compound	system	theory	remark	ΔH_rxn(298 K) [eV]
conversion of one MoO2Cl2(g) with 3 CH3OH(g) to Mo(s), releasing 3 HCHO(g), 2 HCl(g) and 2 H2O(g)	-	ωB97M(2) with measured sublimation enthalpies	the same calculation in ωB97M-V missed its lab check	2.75
the reaction Rh(C2H4)2Cp(g) + 1/4 CH3OH(g) → Rh(s) + 2 C2H4(g) + 5/2 C2H2(g) + 1/4 CO(g) + 1/2 H2(g)	-	CCSD(T) with measured sublimation enthalpies	-	4.99
reaction Ru(acac)2(CO)2(g) + 6 (CH3)2NNH2(g) → Ru(s) + 6 CH3NCH2(g) + 6 HCN(g) + 6 CO(g) + 13 H2(g)	acac: acetylacetonate	ωB97M(2) with measured sublimation enthalpies	the same calculation in ωB97M-V missed its lab check	13.61
the reaction Rh(CH2CHCH2)(CO)2(g) + AlI3(g) + 1/2 H2(g) → RhAl(s) + CH3CHCH2(g) + 2 CO(g) + 3/2 I2(g)	-	ωB97M-V with measured sublimation enthalpies and rev-vdW-DF2's formation energy of the solid	this method missed its lab check	0.48
the reaction TiBr4(g) + 5/2 [AlCl3]2(g) + 7/2 H2(g) → TiAl(s) + 4 AlBrCl2(g) + 7 HCl(g)	-	ωB97M(2) with measured sublimation enthalpies and rev-vdW-DF2's formation energy of the solid	the same calculation in ωB97M-V missed its lab check	9.89
the reaction IrCl(CO)3(g) + 1/6 (CH3)2NNH2(g) → Ir(s) + 1/3 HCN(g) + 3 CO(g) + HCl(g)	-	ωB97M(2) with measured sublimation enthalpies	the same calculation in ωB97M-V missed its lab check	2.14
the reaction NbF5(g) + 13/2 Si2H6(g) → NbSi2(s) + 5/4 SiF4(g) + 39/4 SiH4(g)	-	ωB97M-V with measured sublimation enthalpies and rev-vdW-DF2's formation energy of the solid	this method missed its lab check	-6.08
reaction Ni(EtCp)2(g) + 2 SiH3N(CH3)2(g) → NiSi2(s) + 2 cyclo[C(CCH2)CHCHCHCH](g) + 2 CH3NCH2(g) + 7 H2(g)	-	ωB97M(2) with measured sublimation enthalpies and rev-vdW-DF2's formation energy of the solid	the same calculation in ωB97M-V missed its lab check	7.60
the reaction 2 MoOCl4(g) + 7 SiH2Cl2(g) → MoSi2(s) + MoO2Cl2(g) + 5 SiCl4(g) + 7 H2(g)	-	ωB97M(2) with measured sublimation enthalpies and rev-vdW-DF2's formation energy of the solid	the same calculation in ωB97M-V missed its lab check	-7.12